{"formula": "LaCa2GeS4Cl3", "sg": "Cmc21, orthorhombic", "xc": "r2SCAN", "volume [Å³/atom]": 23.6}
{"formula": "Al2Ga3Zn5As5S5", "sg": "Pmm2, orthorhombic", "xc": "r2SCAN", "volume [Å³/atom]": 21.2}
{"formula": "SnAg2F8", "sg": "C2/m, monoclinic", "xc": "r2SCAN", "volume [Å³/atom]": 14.0}
{"formula": "Ir4ScLiSi4", "sg": "P4/mmm, tetragonal", "xc": "PBEsol", "volume [Å³/atom]": 15.6}
{"formula": "ScCsO2", "sg": "R-3m, rhombohedral", "xc": "r2SCAN+rVV10", "volume [Å³/atom]": 15.9}
{"formula": "GaInZnO4", "sg": "P2/m, monoclinic", "xc": "HSE06", "volume [Å³/atom]": 11.7}
{"formula": "LiCaH3", "sg": "P63/mmc", "xc": "r2SCAN+rVV10", "volume [Å³/atom]": 12.2}
{"formula": "Ca6Zr7TiB14O42", "sg": "R-3, rhombohedral", "xc": "r2SCAN", "volume [Å³/atom]": 11.2}